Simulation summary

## cubic Cu<sub>3</sub>Ti<sub>2</sub>Ta<sub>2</sub>O<sub>12</sub> in Pn-3
r2SCANh results
volume: 10.7 A^3/atom

## Cs4SnO4 in P21/c, temperature: 300
Boltzmann equation in PET-MAD, on a structure that the potential relaxed and DFT didn't results
mean relative phonon linewidth at 300 K (BTE, machine-learning potential): 8.70 %

## Ca2BeSi2O7 in P-421m
HSE06 results
calculated VBM–CBM gap: 6.89 eV

## rhombohedral Sc<sub>3</sub>AlB<sub>4</sub>N<sub>2</sub> in R-3m
r2SCAN results
net magnetic moment μ: 0.00 μB per atom

## orthorhombic K<sub>3</sub>MoO<sub>4</sub> in Pnma
Boltzmann equation in r2SCAN+U results
r2SCAN+U BTE mode-averaged phonon linewidth normalized by frequency at 300 K: 9.34 %

## triclinic Cs<sub>6</sub>PdTa<sub>4</sub>Cl<sub>4</sub>F<sub>24</sub> in P-1
the Bethe-Salpeter equation (on r2SCAN's bands) results
lowest singlet exciton binding energy from the Bethe–Salpeter equation: 2.951 eV
ΔE<sub>ST</sub>: 570.8 meV

## monoclinic Hg<sub>2</sub>Ni<sub>3</sub>O<sub>8</sub> in C2/m, temperature: 600, bands: hse06, carriers: holes, doping: 19
r2SCAN's bands fitted to HSE06's (with spin-orbit coupling) results
input bandgap (HSE06+SOC): 1.71 eV

## trigonal LiAlP<sub>2</sub>S<sub>6</sub> in P-31c, gap: G0W0
MPB, on r2SCAN with the gap of G0W0 from r2SCAN results
shortest anomalous-dispersion wavelength λ<sub>min</sub> of a waveguide: 570 nm

## CaUO4 in R-3m
r2SCAN+U results
D<sub>calc</sub>: 7.43 g cm⁻³
observed: density 7.45 g/cm³

## orthorhombic RbZnBrCl<sub>2</sub> in Pnma, gap: G0W0
G0W0 from r2SCAN results
calculated lowest direct QP bandgap (G0W0, before subtracting the exciton binding energy): 6.54 eV

## tetragonal TlGa<sub>5</sub>Te<sub>8</sub>(411) surface in I-4m2
r2SCAN+rVV10 results
surface energy per unit area: 0.44 J/m2

## orthorhombic Cs<sub>3</sub>CuSiPoTe<sub>3</sub> in P2<sub>1</sub>2<sub>1</sub>2<sub>1</sub>
HSE06 results
remark: with spin-orbit coupling
signed distance to the hull of all other phases (positive above): 45 meV/atom